DFT results

compound & space group & system & method & remark & result \\
\hline
V$_{3}$Cu$_{2}$ & I4/mmm & - & DFT-LDA & - & density of states N(E) averaged over approximately E$_{F}$ ± 0.2 eV 0.715 states/eV per atom \\
Cs$_{2}$MoOBr$_{5}$ & I4mm & under biaxial strain of -1.5% in the (001) plane & GGA-PBEsol & - & net magnetization 0.11 μB/atom \\
MnFe$_{2}$Co$_{3}$ & P4/mmm & under biaxial strain of -1.2% in the (110) plane & HSE & - & net magnetization 2.37 μB/atom \\
La$_{5}$YAu$_{4}$Ga$_{2}$ & I4mm & - & r2SCAN+SOC & - & heat of formation -0.79 eV per atom \\
CsMgAs & C2/m & - & DFT-LDA & - & computed minimum direct band gap 0.457 eV \\
CuIn$_{2}$ & Fm$\bar{3}$m & - & PET-OMAD-S (machine-learned potential) & - & polycrystalline shear modulus in the Voigt-Reuss-Hill approximation 26.35 GPa; isotropic Young's modulus in the Voigt–Reuss–Hill (VRH) scheme 69.84 GPa; elastic tensor component C$_{11}$ 104.0 GPa; elastic tensor component C$_{12}$ 48.03 GPa; elastic tensor component C$_{44}$ 25.32 GPa; polycrystalline Poisson's ratio ν (Hill average) 0.325 \\
GaAl$_{3}$P$_{3}$Sb & R3m & - & r2SCAN+D3(BJ) & - & computed band gap 0.88 eV \\
Al$_{2}$NP & Pmn2$_{1}$ & under biaxial strain of -1% in the (001) plane & r²SCAN & without LO-TO splitting & highest optical phonon frequency at Γ 657 cm^-1 \\
TaNb$_{2}$V$_{2}$ & Cm & - & GGA-PBEsol & - & V/N 15.8 Å3/atom \\
Cd$_{3}$Zn$_{4}$S$_{7}$ & R3m & - & r2SCAN+rVV10 & - & hole eff. mass (directional harmonic avg.) 0.543 m_0 \\
AuAg4 & I4/m & - & HSE & without LO-TO splitting & highest optical phonon frequency at Γ 143 cm^-1 \\
Co$_{2}$TaSi$_{2}$ & I4/mmm & - & AM05 & - & V/N 12.3 Å3/atom \\